First-principles data

tetragonal Mo$_2$RhPt (space group P4/mmm), B$_{\mathrm{i}}$ (q = 0), 32-atom cell, from the pure elements; HSE06 hybrid DFT (remark: doubtful: it includes the strain energy of another functional's geometry); defect formation energy 0.44 eV
rhombohedral LiNi$_2$IO$_6$ (space group R3), Ni$_{\mathrm{I}}$ (q = 0), 40-atom cell, from the pure elements; r2SCAN meta-GGA (remark: doubtful); defect formation energy 0.19 eV
orthorhombic GaAl$_3$N$_3$P (space group Amm2), N$_{\mathrm{P}}$ (q = 0), 64-atom cell, from the pure elements; DFT (PBEsol); defect formation energy -2.96 eV
tetragonal MgIn$_{12}$Sn$_3$ (space group P4/mmm), Vac$_{\mathrm{Sn}}$ (q = 0) (site 1 of 2), 32-atom cell, from the pure elements; mBEEF (remark: doubtful: it includes the strain energy of another functional's geometry); defect formation energy 0.01 eV
tetragonal Cr$_2$CoB$_2$ (space group P4/mbm), Vac$_{\mathrm{B}}$ (q = 0), 40-atom cell, from the pure elements; HSE06 hybrid DFT (remark: doubtful: it includes the strain energy of another functional's geometry); defect formation energy 2.38 eV
rhombohedral Zr$_2$FeAl$_3$ (space group R-3m), Al$_{\mathrm{Zr}}$ (q = 0), 24-atom cell, from the pure elements; HSE06 hybrid DFT (remark: doubtful: it includes the strain energy of another functional's geometry); defect formation energy 0.67 eV
Sr6IrPt (space group P-31c), neutral Sr-on-Pt antisite, 32-atom cell, from the pure elements; SCAN+rVV10 (remark: doubtful: it includes the strain energy of another functional's geometry); defect formation energy 3.26 eV
D019 Mg$_3$Y (space group P6$_3$/mmc), Vac$_{\mathrm{Mg}}$ (q = 0), 24-atom cell, Mg-rich; HSE06 hybrid DFT (remark: doubtful: it includes the strain energy of another functional's geometry); defect formation energy 1.41 eV
tetragonal Sr$_3$PbTe$_4$ (space group P4/mmm), Sr$_{\mathrm{Pb}}$ (q = 0), 32-atom cell, from the pure elements; PET-OMat-S (machine-learned potential); defect formation energy -2.66 eV
monoclinic CdZn$_2$Se$_2$Te (space group Cm), Vac$_{\mathrm{Se}}$ (q = 0) (next to 1 Cd and 3 Zn), 36-atom cell, from the pure elements; HSE06 hybrid DFT (remark: doubtful: it includes the strain energy of another functional's geometry); defect formation energy 3.37 eV
hexagonal Y$_6$GaSn$_2$ (space group P-62m), Ga$_{\mathrm{Sn}}$ (q = 0), 27-atom cell, from the pure elements; HSE06 hybrid DFT (remark: doubtful: it includes the strain energy of another functional's geometry); defect formation energy 0.79 eV
tetragonal Cd$_5$Se$_3$Te$_2$ (space group I-4m2), Vac$_{\mathrm{Cd}}$ (q = 0) (site 1 of 3), 30-atom cell, from the pure elements; r2SCAN meta-GGA (remark: doubtful: it includes the strain energy of another functional's geometry); defect formation energy 2.75 eV
cubic Ti$_4$P$_3$ (space group I-43d), P$_{\mathrm{Ti}}$ (q = 0), 28-atom cell, P-rich; vdW-DF-C09 (remark: doubtful: it includes the strain energy of another functional's geometry); defect formation energy 0.65 eV
MgNiZn11 (space group P-1), neutral O interstitial, 26-atom cell, from the pure elements; DFT (PBEsol); defect formation energy -1.88 eV
tetragonal SrCa$_2$YPt (space group P4/mmm), Vac$_{\mathrm{Y}}$ (q = 0), 30-atom cell, from the pure elements; r2SCAN+D3(BJ); defect formation energy 1.66 eV
monoclinic Ta$_5$Nb$_3$C$_4$ (space group Cm), Vac$_{\mathrm{Nb}}$ (q = 0) (site 1 of 3), 36-atom cell, from the pure elements; r2SCAN+D3(BJ)-ATM; defect formation energy 5.12 eV
tetragonal SrCa$_3$Zn$_2$ (space group P4mm), Vac$_{\mathrm{Sr}}$ (q = 0), 24-atom cell, from the pure elements; HSE06 hybrid DFT (remark: doubtful: it includes the strain energy of another functional's geometry); defect formation energy 1.44 eV
SrMgCu2 (space group P63/mmc), neutral Sr vacancy, 32-atom cell, from the pure elements; r2SCAN+SOC; defect formation energy 2.58 eV
Y2ScGaN4 (space group C2/m), neutral H interstitial, 32-atom cell, from the pure elements; MACE-MPA-0+D3(BJ) (machine-learned potential); defect formation energy -0.08 eV
monoclinic MgAg$_3$ (space group C2/m), Vac$_{\mathrm{Ag}}$ (q = 0) (site 1 of 3), 32-atom cell, Ag-rich; MACE-MPA-0 (machine-learned potential); defect formation energy 0.81 eV
monoclinic Ti$_3$SiO$_8$ (space group Cm), Ti$_{\mathrm{i}}$ (q = 0), 36-atom cell, from the pure elements; r2SCAN meta-GGA; defect formation energy -0.48 eV
tetragonal Ba$_4$MgIn (space group P4/mmm), Vac$_{\mathrm{Ba}}$ (q = 0) (4-fold site), 24-atom cell, from the pure elements; WC (remark: doubtful: it includes the strain energy of another functional's geometry); defect formation energy 2.13 eV
cubic MnRuCoSn (space group F-43m), Co$_{\mathrm{Ru}}$ (q = 0), 32-atom cell, from the pure elements; r2SCAN meta-GGA; defect formation energy -0.08 eV
orthorhombic AgInHfS$_4$ (space group Imma), Ag$_{\mathrm{Hf}}$ (q = 0), 56-atom cell, from the pure elements; r2SCAN+rVV10; defect formation energy 6.69 eV